Calculated properties

SnZnCu₂Se₄ (I4̄2m), -1.5% equibiaxial strain in (100) by GGA-PBEsol -> strain energy E_s 2.362 meV per atom, mean in-plane normal stress in the tension-positive convention -1.092 GPa
PbTiO3 (Amm2), +1.5% biaxial strain in the (001) plane by GGA-PBE -> strain energy E_s 4.773 meV per atom, mean in-plane normal stress in the tension-positive convention 4.090 GPa
CuAl (P4/mmm), -2.25% uniaxial deformation along [110] by GGA-PBEsol (remark: doubtful) -> strain energy E_s 2.639 meV per atom
Hg₂Cd₃S₃Se₂ (R3m), -1% equibiaxial strain in (0001) by PET-MAD-S 1.6+D3(BJ) (machine-learned potential) -> strain energy E_s 1.335 meV per atom, mean in-plane normal stress in the tension-positive convention -0.823 GPa